First-principles data

1. cleavage of the Si-N bond in Si(NH2)2(OH)-NHSiH3 (a Si3N4 model cluster) by aqueous F⁻, explicit solvation by 4 further H2O, 1 mol dm⁻³ etchant, by an associative mechanism: r²SCAN-D4/SMD//B3LYP-D4 (remark: this method missed its lab check; the change with temperature is unreliable; ωB97M-V's Si-N barriers are far below those from measured etch rates) log10 of the Eyring rate constant per bond (s⁻¹) at 80 °C and 1 M etchant 4.0
2. a-GaZnO (Ga:Zn = 1:2), O atom (neighbours Ga at 1.84 Å (which has 4 O), Zn at 2.03 Å (5 O), Zn at 2.04 Å (5 O), Zn at 2.04 Å (4 O)), pristine, quenched model 1, 1 eV broadening, energies calibrated against the measured ZnO peak: LAK with a full core hole on r²SCAN geometries (remark: such values missed their lab check; a learned potential made the glass) onset energy of the oxygen K-edge NEXAFS spectrum at the 0.25 Mb level 532.45 eV, centre of gravity of the oxygen K-edge X-ray absorption spectrum over 528–548 eV 538.69 eV, oxygen K-edge absorption peak energy (1st of 2 peaks) 537.0 eV, O K-edge XAS peak position (peak 2 of 2) 541.5 eV
3. CF3C(O)CC(CF3)O adsorbed on the Ir(100) surface: rev-vdW-DF2 q_ads (Bader) -1.21 e, ΔΦ upon adsorption (1 adsorbate per 1.86 nm²) 0.14 eV, ω_max of the adsorbate (harmonic) 1466 1/cm
4. conversion of adsorbed N2O to adsorbed N2 plus adsorbed oxygen on Ru(0001) covered beforehand by 0.6 p-cymene per nm², 1.59 nm² cell, cymene: p-cymene: RPBE//rev-vdW-DF2 Ea from the adsorbed reactant 0.10 eV, reverse Ea relative to isolated adsorbed products 3.12 eV
5. α-AlF3(01-12) at its sixfold site, ligand transfer F* + Al(C2H5)3 → C2H5* + AlF(C2H5)2, which hands C2H5 to a top Al atom (originally bonded to 6 F), 1.92 nm² cell: r²SCAN+rVV10 interatomic C-Al distance in the activated complex (bond made by the reaction) 2.27 angstrom, interatomic Al-F distance in the activated complex (bond made by the reaction) 2.01 angstrom, aluminum-carbon distance in the transition-state geometry, for the bond that breaks 2.15 angstrom, lower limit of the imaginary vibrational frequency at the transition state 399 1/cm
6. quartz (silica) (P3_221), S–C defect pair (S_{O}–C_{Si}), charge +1, spin 1/2, about C1 symmetry, nucleus: C with 3 O at 1.28 Å, part of the defect, 2.71 Å from the atom with the most spin: r²SCAN on HSE06 geometries spin density integrated over the atom's Voronoi cell -0.002 electrons
7. Si-Si bond cleavage in Si(OH)3-Si(SiH3)3 (a cluster model of silicon) by HF in aqueous solution, explicit solvation by 3 further H2O, 1 mol dm⁻³ etchant, by an associative mechanism: ωB97M-V/C-PCM//B3LYP-D4 (remark: this method missed its lab check; the change with temperature is unreliable) log10 of the Eyring rate constant per bond (s⁻¹) at 80 °C and 1 M etchant 2.0
8. cubic yttria, Cu atom occupying an Y lattice site, charge 0, spin 1, on the Y site with 6 O at a mean 2.28 Å, about S6 symmetry, nucleus: Y with 6 O at 2.25 to 2.32 Å, 3.44 Å from the atom with the most spin, mean of 6 alike: PBEsol on HSE06 geometries (remark: hardly checked against measurements for such a metal; the isotropic part lacks core polarization) ⁸⁹Y isotropic hyperfine coupling constant 0.96 MHz, A_dip(⁸⁹Y) (A∥ = A_iso + 2A_dip) -0.13 MHz
9. N on O's site with added F near the interface of amorphous HfO2 on amorphous In2O3, 2.3 Å into the amorphous In2O3 from interface 1: TASK (remark: one site in one model; shallow levels aren't counted; includes a wider rearrangement of the stack) equilibrium trap charge state with EF at Ev of a-In2O3 6 e, stable charge state with the Fermi level at the conduction band minimum of a-In2O3 3 e
10. hydroxylated α-Al2O3(0001), with 15.3 bridging OH per nm², gain peak (mostly the C-H stretch of CH bonded to two C and Ru) in the infrared difference spectrum (after less before, reacting groups only, field normal to the surface, 20 cm-1 line width) of the step Ru(chd)(CO)3 → Ru(chd)(CO)2* + CO (chd = 1,3-cyclohexadiene), 1.4 nm² cell: r²SCAN+rVV10 (remark: such values missed their lab check in r2SCAN+rVV10; the product may have lower forms) harmonic frequency ω 3111 1/cm
11. TS for N penetration into the Al/Rh-terminated RhAl(110) surface, N adlayer at 5.3 atoms nm⁻², 4 per cell, its weakest-bound atom between the most stable site no deeper than 2.15 Å and the most stable site 2.15–4.3 Å deep, other adatoms left on the surface: rev-vdW-DF2 height h of N above the top atoms of the bare surface -2.43 angstrom, minimum N–Al interatomic distance 1.81 angstrom, minimum N–Rh interatomic distance 2.04 angstrom, minimum separation between this N and the remaining N adatoms 3.58 angstrom, atoms-in-molecules (AIM) charge of nitrogen -1.57 e
12. carbon (Fd-3m), Pd substitutional, charge -2, spin 1, about C3v symmetry, nucleus: C with 4 C at 1.52 to 1.55 Å, 3.93 Å from the atom with the most spin, mean of 6 alike: r²SCAN on HSE06 geometries (remark: in a test radical the isotropic part was over 25% off the all-electron value) carbon-13 contact hyperfine coupling 22.8 MHz, b(¹³C) (where A∥ = a + 2b) 1.58 MHz
13. corundum-type gallium(III) oxide, Cu atom occupying a Ga lattice site, charge-neutral, N↑ − N↓ = 2: r2SCAN meta-GGA interatomic separation r(Cu-O) for the 3 O atoms closest to Cu 1.97 angstrom, Cu–O bond-stretching force constant (3 nearest O neighbours) 5.1 eV/Å², distance from Cu to each of its 4th through 6th closest O neighbors 2.04 angstrom, Cu–O stretching force constant for the 4th to 6th nearest O atoms 3.0 eV/Å²
14. Cu2O (Pn-3m), Na on Cu's site next to a vacancy of Cu, charge -1, atom: Cu with 2 O at 1.83 to 1.86 Å, 2.9 Å from the defect: HSE06 ΔSCF on r²SCAN geometries (remark: such values missed their lab check, which had only other elements) Cu 2p XPS chemical shift relative to the defect-free host -0.60 eV
15. perovskite SrHfO3 with 1 In and 1 Nb both substituting for Hf per 8 formula units, lowest-energy arrangement found, stress-free, space group P-1, pseudocubic axes with a ≤ b ≤ c, single domain at 0 K, clamped strain: DFT-LDA (remark: the same calculation in r2SCAN+rVV10 missed its lab check) lowest principal static k-value 26.1, middle eigenvalue of ε_static 32.7, highest principal value of the static permittivity tensor 34.7
16. IGZO, recoil event initiated on the oxygen sublattice, layered, Ga/Zn-ordered, axes b < a < c, PKA bonded to 1 Ga and 3 In, 182-atom supercell, 0 K, recoil along [-1 0.49 -0.37], 60° from the closest bond direction, impact parameter 0.8 Å to the Zn atom 3.7 Å ahead: r²SCAN molecular dynamics maximum kinetic energy of any atom other than the PKA at a recoil energy of 11.9 eV 1.6 eV, maximum kinetic energy of any atom other than the PKA at a recoil energy of 14.3 eV 1.5 eV, maximum kinetic energy of any atom other than the PKA at a recoil energy of 17.2 eV 3.8 eV, maximum kinetic energy of any atom other than the PKA at a recoil energy of 18.8 eV 4.6 eV